We ran r²SCAN on r²SCAN+rVV10 geometries on Al(Hf) substitutional point defect at the 180° domain wall with (010) wall plane in FE orthorhombic Pca2_1 Hf0.5Zr0.5O2 (with the tetragonal pattern kept and the polar layers in register, cations ordered in planes that alternate along c, at -2% biaxial strain across the polar axis, charge -1, defect at (0, 0, 0) of the non-polar parent's cell, one defect per 53 Å² of wall) (remark: not checked against measurements; the periodic cell distorts the wall's potential step; uncorrected for its images' field, which can attract the wall) and found that its magnitude of the energy change of the defect from one domain to the other is 0.017 eV.